According to HSE06, In on Si's site with added H near the interface of pseudomorphic Si0.75Ge0.25 on Si(001) (located in Si, interface 1 at a distance of 3.4 Å) (remark: one site in one model; a metastable level; the passivant doesn't stay bonded at the defect; this method missed its lab check) has an ε(-1/-2) − E_VBM, Si0.75Ge0.25 of 0.54 eV. At the TASK level, interstitial H near the interface of SiO2 on relaxed Si0.75Ge0.25(001) (Si0.75Ge0.25, 0.2 Å from interface 1, bonding to Si: 2 at charge +1, 1 at charge -1) (remark: one site in one model; its depth differs with its charge; the same calculation in HSE06 missed its lab check) shows an ε(+1/-1) − E_VBM, Si0.75Ge0.25 of 0.56 eV.